Computed values

- α-cristobalite SiO2(101) with 4.9 NH2 per nm², tricarbonyl(trimethylenemethane)ruthenium adsorbed, 1.63 nm² cell, gas at 10 Pa: transition-state theory on HSE06-D3(BJ)//r2SCAN+rVV10 (remark: not checked against measurements; the slab has a lower form; the surface is metastable, as it has a lower form) log10 of the equilibrium fractional coverage by the intact molecule, ignoring reactions (250 °C) -8.0
- clean copper (111) surface, HfCl4 adsorbed on a full inhibitor layer of FC6H4NH2 (bound by FC6H4NH2 → C6H5NF* + ½ H2; 5.4 per nm²), less one molecule per cell,, 1.48 nm² supercell, gas pressure 10 Pa: transition-state theory on rev-vdW-DF2//r2SCAN+rVV10 (remark: not checked against measurements; with estimated vibrations) log10 of the equilibrium fractional coverage by the intact molecule, ignoring reactions (250 °C) -9.9
- non-crystalline HfO2 with 6.7 surface OH groups per square nanometer, dicarbonyl(cyclopentadienyl)cobalt adsorbed, 1.19 nm² supercell, gas pressure 10 Pa: transition-state theory on optB88-vdW//r2SCAN+rVV10 (remark: not checked against measurements; one patch of a glass that a learned potential made) log10 of the equilibrium fractional coverage by the intact molecule, ignoring reactions (250 °C) -4.7
- a-Al2O3 surface covered with fluorine at 7.2 atoms/nm², MoCl5 adsorbed, 1.11 nm² supercell, gas pressure 10 Pa: transition-state theory on rev-vdW-DF2//r2SCAN+rVV10 (remark: not checked against measurements; includes a rearrangement of the surface; one patch of a glass that a learned potential made; the adsorbed molecule has a nearly broken bond; the slab has a lower form) log10 of the equilibrium fractional coverage by the intact molecule, ignoring reactions (250 °C) -1.3
- bare C54-TiSi2(001), H2O adsorbed on a full inhibitor layer of aniline (bound by aniline → C6H6N* + H*; 4.5 per nm²), 1.57 nm² cell, gas at 10 Pa: transition-state theory on rev-vdW-DF2//r2SCAN+rVV10 (remark: r2SCAN+rVV10 missed its lab check on layers' densities and losses; the slab has a lower form) log10 of the equilibrium fractional coverage by the intact molecule, ignoring reactions (250 °C) -5.5
- clean (100) surface of TiN, bis(N,N'-diisopropylacetamidinato)cobalt adsorbed, 1.78 nm² supercell, gas pressure 10 Pa: transition-state theory on r2SCAN+rVV10 (remark: not checked against measurements; the adsorbed molecule has a nearly broken bond) log10 of the equilibrium fractional coverage by the intact molecule, ignoring reactions (250 °C) 0.0
- (110)-oriented Mo with a (2×1) superstructure of O in threefold hollows (one O per two surface Mo atoms), bis(ethylcyclopentadienyl)ruthenium adsorbed on a full inhibitor layer of aniline (bound by aniline → C6H6N* + ½ H2; 3.9 per nm²), less one molecule per cell,, 1.82 nm² supercell, gas pressure 10 Pa: transition-state theory on r2SCAN+rVV10 (remark: not checked against measurements; with estimated vibrations) log10 of the equilibrium fractional coverage by the intact molecule, ignoring reactions (250 °C) -7.4
- Si0.5Ge0.5(100)-(2×1), with one H on each dimer atom, SiCl4 adsorbed, 1.22 nm² cell, gas at 10 Pa: transition-state theory on HSE06-D3(BJ)//r2SCAN+rVV10 (remark: not checked against measurements; one random arrangement of the alloy) log10 of the equilibrium fractional coverage by the intact molecule, ignoring reactions (250 °C) -7.8
- clean tungsten (110) surface, bis(ethylbenzene)molybdenum adsorbed on a full inhibitor layer of aniline (bound by aniline → C6H6N* + ½ H2; 2.7 per nm²), 1.48 nm² supercell, gas pressure 10 Pa: transition-state theory on rev-vdW-DF2//r2SCAN+rVV10 (remark: not checked against measurements; a structure isn't fully relaxed; with estimated vibrations) log10 of the equilibrium fractional coverage by the intact molecule, ignoring reactions (250 °C) -7.2
- non-crystalline Ta2O5 with 4.7 surface OH groups per square nanometer, MoCl5 adsorbed on a full inhibitor layer of ethanol (bound by EtOH + OH* → C2H5O* + H2O; 4.7 per nm²), less one molecule per cell,, 1.27 nm² supercell, gas pressure 10 Pa: transition-state theory on HSE06-D3(BJ)//r2SCAN+rVV10 (remark: not checked against measurements; it binds more strongly between the inhibitors; one patch of a glass that a learned potential made; rates may be too high at low temperature; the slab has a lower form; with estimated vibrations) log10 of the equilibrium fractional coverage by the intact molecule, ignoring reactions (400 °C) -3.2
- bare cubic TaN(100), distorted, (2,4-dimethylpentadienyl)(ethylcyclopentadienyl)ruthenium adsorbed, 1.54 nm² supercell, gas pressure 10 Pa: transition-state theory on r2SCAN+rVV10 (remark: not checked against measurements; crowded by its periodic images; its electronic state is in doubt; the adsorbed molecule has a nearly broken bond; the ideal slab's distortion is peculiar to this cell) log10 of the equilibrium fractional coverage by the intact molecule, ignoring reactions (250 °C) 0.0
- OH-terminated wz-CoO(0001), 5.7 bridge-bonded OH per nm², a model for cobalt's native oxide, H2 adsorbed on a full inhibitor layer of 3-hexyne (bound by hexyne + H* → C6H11*; 2.8 per nm²), 1.40 nm² supercell, gas pressure 10 Pa: transition-state theory on rev-vdW-DF2//r2SCAN+rVV10 (remark: r2SCAN+rVV10 missed its lab check on layers' densities and losses; this method nearly closes the oxide's gap) log10 of the equilibrium fractional coverage by the intact molecule, ignoring reactions (250 °C) -6.2